First-principles data

FePd3 (P63/mmc); WC; density of states within about 0.2 eV of the Fermi level: 0.688 states/eV per atom; spin polarisation near the Fermi level: -49.36 %; largest spin moment on one atom: 3.304 μB; vs experimental value: FePd3 (Cu3Au (L1_2) type, ordered, Pm-3m): ordered moment = 3 μB (for Fe, extrapolated to 0 K, neutron diffraction and magnetization)
Nb6C5N (P-31m), (0001)-plane biaxial strain: -0.5%; r²SCAN; volume: 11.0 Å³/atom
Hf2AlKO6 (Amm2); PET-OMat-S (machine-learned potential); lowest optical phonon at the zone centre (negative if imaginary): 33.40 cm⁻¹
In3Ru (P42/mnm), (110)-plane biaxial strain: +1.5%; GGA-PBEsol; volume: 22.4 Å³/atom
ScGeBiTe4, sheet, +0.75% biaxial strain in its plane; GW (G0W0@PBEsol); calculated band gap: 1.35 eV
FeHf3Sc2 (P63/mmc); WC; density of states within about 0.4 eV of the Fermi level: 1.456 states/eV per atom
CsLiHgF6 (P312); GGA-PBEsol; density of states within about 0.4 eV of the Fermi level: 0.604 states/eV per atom
NbNi7 (Fm-3m); TM (remark: doubtful); net moment: 0.24 μB/atom